Computed values

r²SCAN predicts that PaZr4S8 (R-3m) has a (ρλ)_max (worst transport axis) of 234 ×10⁻¹⁶ Ω m² and a current spin polarization of -50 %. r2SCAN+rVV10 predicts that CoTeS (P3m1) has a ⟨q_Bader⟩(Co) of 0.46 e, a ⟨q_Bader⟩(Te) of 0.10 e and a ⟨q_Bader⟩(S) of -0.55 e.